With r²SCAN, we obtain for monoclinic Ti2Mo3Al5 [P2_1/m] a volume per atom of 15.3 Å³ per atom. Calculations on tetragonal CoRhZn2 [I4/mmm] with r²SCAN yield a volume per atom of 12.9 Å³ per atom. Calculations on tetragonal RuAl2Sn4 [P4/mmm] with r²SCAN yield a volume per atom of 22.1 Å³ per atom. With r2SCAN+rVV10, we obtain for Cu(OH)Br [P21/c] a formation energy from the elements of -0.72 eV/atom. With r2SCAN+rVV10, we obtain for rhombohedral CPN3 [R-3c] a formation energy from the elements of 0.08 eV/atom. With r²SCAN, we obtain for trigonal CuFeTeS [P3m1] a theoretical density of 5.32 g/cm3, a ΔE vs. competing phases of 108 meV/atom, a cohesive energy E_c of 3.69 eV/atom and a DOS at E_F of 0.26 per eV per atom. With r2SCAN+rVV10, we obtain for monoclinic Mg3O2(SeO3) [P2_1/c] a magnetic moment per atom of 0.00 μB/atom. Calculations on Fe4Os [Fmmm] with r²SCAN yield a volume per atom of 12.5 Å³ per atom. With r²SCAN, we obtain for triclinic In3C2 [P-1] a volume per atom of 20.4 Å³ per atom. With r²SCAN, we obtain for cubic TiFeIr2 [Fm-3m] a magnetic moment per atom of 1.07 μB/atom. With r²SCAN, we obtain for Sc3N [R-3m] a largest atom-resolved magnetic moment of 0.48 μB, a saturation magnetization of 0.00 T, an absolute DOS spin polarization at E_F of 0.00 % and a min(E_non-FM) − E_FM of -32 meV per magnetic atom. With HSE06, we obtain for tetragonal Tl4HgPdSe4 [I-4] a calculated band gap of 0.36 eV. With r²SCAN, we obtain for hexagonal PdCuC [P6_3/mmc] a formation energy from the elements of 0.18 eV/atom. With r2SCAN+rVV10, we obtain for monoclinic Bi2MnHfS6 [P2_1/c] a theoretical density of 6.42 g/cm3, a ΔE vs. competing phases of 26 meV/atom and a cohesive energy E_c of 4.33 eV/atom. With r²SCAN, we obtain for monoclinic Sc2RhO5 [Cc] (remark: the magnetic order is undecided) a magnetic moment per atom of 0.10 μB/atom. Calculations on hexagonal LiFe3Ni3P4 [P-6m2] (double counting: fixed, kelvin: 600) with PBEsol+DMFT at 600 K with a fixed double counting yield a share of the density of states projected onto magnetic ions at the poorer gap edge in dynamical mean-field theory (0 if there is no gap or a wide band sets it) of 0.00 %.